Task: estimate the r²SCAN result for an O atom (bonded to 1 Ga and 3 Zn; 2.76 Å from the defect) at an O vacancy holding one H (charge -1; as H on metal; the missing O was bonded to 2 Ga and 1 Zn; nearest metals Zn at 1.6 Å, Ga at 1.8 Å, Zn at 3.0 Å, Ga at 3.2 Å and Zn at 3.3 Å) in amorphous Ga-Zn-O with Ga:Zn = 1:2 (remark: not checked against measurements; a learned potential made the glass; metals trap two of the electrons, and in HSE06 such forms are almost never as stable as charge +1; without the cell's charged background, about 0.2 eV higher per unit of positive charge; with the core hole its sign may differ).
Answer: O 1s XPS binding energy shift (initial-state approximation) referenced to the mean of all O sites in the defect-free film 0.50 eV and ΔE_B(O 1s, initial state) with respect to the same site in the defect-free cell 0.17 eV